Simulation summary

Crystal & Symmetry & Functional & Ni spin magnetic moment m$_s$ [Bohr magnetons] & measured \\
\hline
NiAs-type NiS & - & PBE+U & 1.48 & ordered moment 1.5 μB (B8 (NiAs type), for Ni, at 0 K) \\
TaNi$_3$ & P2$_1$/m & rVV10 & 0.00 & - \\
rock-salt NiO & - & PBE+U & 1.69 & ordered moment 1.8 μB (for Ni, antiferromagnetic) \\
pyrite-type NiS2 & Pa-3 & rVV10 & 0.76 & ordered moment 1.17 μB (for Ni) \\